DFT results

O₃* dissociation to O₂* + O* at the (111) surface of iridium by harmonic transition-state theory on optB88-vdW//rev-vdW-DF2 (remark: the same calculation in rev-vdW-DF2 missed its lab check on barriers; it probably has a faster way to split; no saddle, as the path falls straight to the products) => lg(k_fwd/s⁻¹) at 200 °C 12.8, lg(k_fwd/s⁻¹) at 300 °C 12.8, lg(k_fwd/s⁻¹) at 400 °C 12.7, log10 of the site-normalized backward rate constant in s⁻¹ at unit coverages, 300 °C -5.8, log10 of the reactive sticking coefficient at 300 °C 0.0
O₂* dissociation to 2 O* on Ru(101̄5) by harmonic transition-state theory on RPBE//rev-vdW-DF2 (remark: it probably has a faster way to split) => lg(k_fwd/s⁻¹) at 200 °C 13.0, lg(k_fwd/s⁻¹) at 300 °C 13.1, lg(k_fwd/s⁻¹) at 400 °C 13.1, log10 of the site-normalized backward rate constant in s⁻¹ at unit coverages, 300 °C -16.4, log10 of the reactive sticking coefficient at 300 °C 0.0
H₂* dissociation to 2 H* on Cu(111) by harmonic transition-state theory on RPBE//rev-vdW-DF2 => lg(k_fwd/s⁻¹) at 200 °C 2.7, lg(k_fwd/s⁻¹) at 300 °C 3.9, lg(k_fwd/s⁻¹) at 400 °C 4.7, log10 of the site-normalized backward rate constant in s⁻¹ at unit coverages, 300 °C 6.0, log10 of the reactive sticking coefficient at 300 °C -7.8
dissociation of adsorbed CH₂CH into adsorbed CH₂C and an adsorbed H atom on Si-terminated MnP-type RhSi(011) (axes b < a < c) by harmonic transition-state theory on rev-vdW-DF2 (remark: this method missed its lab check on barriers) => lg(k_fwd/s⁻¹) at 200 °C 0.6, lg(k_fwd/s⁻¹) at 300 °C 2.7, lg(k_fwd/s⁻¹) at 400 °C 4.1, log10 of the site-normalized backward rate constant in s⁻¹ at unit coverages, 300 °C 7.8
reaction CH₃C(CH₂)O* + O* → CH₃C(CH)O* + OH* on the Mo(110) surface by harmonic transition-state theory on rev-vdW-DF2 (remark: this method missed its lab check on barriers) => log10 of the forward rate constant in s⁻¹ at 200 °C, per site at unit coverages -0.3, log10 of the forward rate constant in s⁻¹ at 300 °C, per site at unit coverages 2.0, log10 of the forward rate constant in s⁻¹ at 400 °C, per site at unit coverages 3.7, log10 of the site-normalized backward rate constant in s⁻¹ at unit coverages, 300 °C 7.6
reaction SiH4* + Cl* → SiH3* + HCl* on Si-terminated ZrSi2(021) (axes c < a < b) by harmonic transition-state theory on r²SCAN+rVV10//rev-vdW-DF2 (remark: the same calculation in rev-vdW-DF2 missed its lab check on barriers; probably too high; only an estimate, as no saddle converged) => log10 of the forward rate constant in s⁻¹ at 200 °C, per site at unit coverages -1.7, log10 of the forward rate constant in s⁻¹ at 300 °C, per site at unit coverages 0.8, log10 of the forward rate constant in s⁻¹ at 400 °C, per site at unit coverages 2.6, log10 of the site-normalized backward rate constant in s⁻¹ at unit coverages, 300 °C 6.5
the reaction AlHCl* → AlH* + Cl* on Al-terminated θ-CuAl2(001) by harmonic transition-state theory on optB88-vdW//rev-vdW-DF2 (remark: the same calculation in rev-vdW-DF2 missed its lab check on barriers) => lg(k_fwd/s⁻¹) at 200 °C 7.6, lg(k_fwd/s⁻¹) at 300 °C 8.4, lg(k_fwd/s⁻¹) at 400 °C 9.0, log10 of the site-normalized backward rate constant in s⁻¹ at unit coverages, 300 °C 8.9
CH₃C(C)CH(a) → CH₃CC(a) + CH(a) at the Al-terminated RuAl(100) surface by harmonic transition-state theory on r²SCAN+rVV10//rev-vdW-DF2 (remark: the same calculation in rev-vdW-DF2 missed its lab check on barriers) => lg(k_fwd/s⁻¹) at 200 °C -3.1, lg(k_fwd/s⁻¹) at 300 °C -0.2, lg(k_fwd/s⁻¹) at 400 °C 1.9, log10 of the site-normalized backward rate constant in s⁻¹ at unit coverages, 300 °C 6.8
reaction Rh(acac)3* → Rh(CH3C(O)CC(CH3)O)(acac)2* + H* on Al/Rh-terminated RhAl(110), acac: acetylacetonate by harmonic transition-state theory on optB88-vdW//rev-vdW-DF2 (remark: the same calculation in rev-vdW-DF2 missed its lab check on barriers) => lg(k_fwd/s⁻¹) at 200 °C 5.0, lg(k_fwd/s⁻¹) at 300 °C 6.5, lg(k_fwd/s⁻¹) at 400 °C 7.5, log10 of the reactive sticking coefficient at 300 °C -3.5
reaction Rh(cod)(Cp)* → Rh(cyclo[CCHCHCHCH])(cod)* + H* on Rh(111) precovered with 5.1 O per nm², 1.57 nm² cell, cod: 1,5-cyclooctadiene by harmonic transition-state theory on optB88-vdW//rev-vdW-DF2 (remark: the same calculation in rev-vdW-DF2 missed its lab check on clean surfaces' barriers; the barrier may be too high, as the path starts above the reactants' lowest state; may be too fast, as any rise to the separated fragments isn't counted) => lg(k_fwd/s⁻¹) at 200 °C 8.2, lg(k_fwd/s⁻¹) at 300 °C 9.1, lg(k_fwd/s⁻¹) at 400 °C 9.7
the reaction CH2CHCHCH* → CHCHCHCH* + H* on Si-terminated tetragonal MoSi2(112) by harmonic transition-state theory on rev-vdW-DF2 (remark: this method missed its lab check on barriers; the surface itself rearranges) => lg(k_fwd/s⁻¹) at 200 °C -1.8, lg(k_fwd/s⁻¹) at 300 °C 0.8, lg(k_fwd/s⁻¹) at 400 °C 2.6, log10 of the site-normalized backward rate constant in s⁻¹ at unit coverages, 300 °C 2.9
surface reaction CH₃CH₂CH₂C(ads) → CH₃CH₂CHC(ads) + H(ads) on C49-TiSi₂(021) with Si termination (lattice parameters a < c < b) by harmonic transition-state theory on optB88-vdW//rev-vdW-DF2 (remark: the same calculation in rev-vdW-DF2 missed its lab check on barriers) => lg(k_fwd/s⁻¹) at 200 °C 2.8, lg(k_fwd/s⁻¹) at 300 °C 4.5, lg(k_fwd/s⁻¹) at 400 °C 5.7, log10 of the site-normalized backward rate constant in s⁻¹ at unit coverages, 300 °C 6.3